Simulation summary

Compound & System & Theory & Remark & Cl 2p3/2 binding energy (referenced to the vacuum level of the adsorbate-free surface, calibrated to one measured line) [eV] \\
\hline
fluorinated wurtzite-phase ZnO(10$\bar{1}$0) carrying 11.9 F/nm² & Cl atom (bonded to 2 Zn of the surface) of reacted TaCl5 (split into Cl4Ta (on F, O and Zn) and Cl (on Zn)), coverage = 0.75/nm2 & PBEsol ΔSCF on r2SCAN+rVV10 geometries & its lab check passed, but had no case like this; the surface is metastable, as it has a lower form; other products may be lower & 205.38 \\